DFT results

DFT-r2SCAN run on Ru [P63/mmc], substitutional-interstitial Mg-O pair (Mg on the Ru site), 96-site supercell, pair distance 1.79 Å, no shared host neighbors, O coordinated to 3 Ru finished: change in relaxation volume upon pair formation = -1.9 Å^3, max. displacement of a matrix atom = 0.20 Å, Bader charge on Mg = 1.54 e, minimum Mg-Ru distance = 2.49 Å, distance of the magnesium atom from its nominal lattice position = 0.35 Å, Bader charge on O = -1.06 e